Calculated properties

1. adsorbate-free W(110) paired with beta-Si3N4(0001) having 6.0 OH and 6.0 NH per square nanometre, initial uptake of tetrakis(dimethylamido)hafnium after the inhibitor 3-hexyne (100 Pa; a full layer wherever it stays), 10 Pa precursor partial pressure: transition-state theory on optB88-vdW//r2SCAN+rVV10 (no better than guessing on published processes) (remark: r2SCAN+rVV10 missed its lab check on sticking probabilities; first steps on ideal surfaces, not a film's selectivity; the slab has a lower form; this approach missed its lab check on selectivity; uptake on W(110) is rough) log10 of the uptake rate on W(110) over that on hydroxylated Si3N4 at 150 °C -20.1, log10 of the uptake rate on W(110) over that on hydroxylated Si3N4 at 250 °C -18.3, log10 of the uptake rate on W(110) over that on hydroxylated Si3N4 at 350 °C -17.1